{"formula": "ScInGaN3", "sg": "Cc", "case": "point defect Va_In⁰, simulation box of 36 atoms", "xc": "r²SCAN", "avg. 1NN radial relaxation around the defect (+ outward, − inward) [Å]": 0.195, "largest atomic shift in the host crystal [Å]": 0.247}
{"formula": "CaZn4Al2", "sg": "I4/mmm", "xc": "optB88-vdW", "remark": "doubtful: it includes the strain energy of another functional's geometry", "heat of formation [eV per atom]": -0.17}
{"formula": "TaNbMoCr", "sg": "F-43m", "case": "W substituting for Mo, 1 in 8", "xc": "HSE", "remark": "doubtful: it includes the strain energy of another functional's geometry", "substitution energy [eV]": 0.25}
{"formula": "LaIrIn4", "sg": "Pmma", "case": "point defect Va_Ir⁰, simulation box of 24 atoms", "xc": "r2SCAN+SOC", "remark": "doubtful: the average over energy may be far from the value at the Fermi level itself, and can even change the other way", "density of states N(E) averaged over approximately EF ± 0.4 eV [states/eV per atom]": 0.387}
{"formula": "Fe6Ga2N", "sg": "P4/mmm", "case": "point defect S_N, 1 out of 4", "xc": "SevenNet-0 (machine-learned potential)", "substitution energy [eV]": 0.88}
{"formula": "BaLaCuO4", "sg": "I4mm", "case": "point defect Va_O⁰ (next to 1 Cu and 1 La), simulation box of 35 atoms", "xc": "SOGGA", "density of states N(E) averaged over approximately EF ± 0.4 eV [states/eV per atom]": 0.305}
{"formula": "Zr3Nb4N7", "sg": "Cm", "case": "point defect Va_Zr⁰ (site 1 of 3), simulation box of 42 atoms", "xc": "GGA-PBEsol", "density of states N(E) averaged over approximately EF ± 0.4 eV [states/eV per atom]": 0.330}
{"formula": "Ba2Sr4Bi3O2(101)", "sg": "I4/mmm", "case": "14.9 Å thick film", "xc": "HSE", "remark": "doubtful: it includes the strain energy of another functional's geometry", "surface energy σ [J/m²]": 0.51}